| formula | space group | theory | remark | result |
|---|---|---|---|---|
| orthorhombic CaIrZn | No. 74 | r2SCAN | metallic, and in good metals electrons carry most of the heat | electronic thermal conductivity from the Wiedemann–Franz law at 300 K 9.4 W/mK; bulk-to-shear modulus ratio 2.52; compressional wave velocity 4.31 km/s; transverse speed of sound 2.20 km/s; average sound speed v_avg 2.46 km/s; Debye temperature θ_D 280 K; minimum phonon thermal conductivity 0.71 W/mK |
| hexagonal BaGeAs | No. 187 | r2SCAN+rVV10 | metallic, and in good metals electrons carry most of the heat | PBEsol Wiedemann-Franz electronic thermal conductivity κ_el at 300 K 15 W/mK; bulk-to-shear modulus ratio 3.08; compressional wave velocity 3.47 km/s; transverse speed of sound 1.65 km/s; average sound speed v_avg 1.86 km/s; Debye temperature θ_D 181 K; minimum phonon thermal conductivity 0.40 W/mK |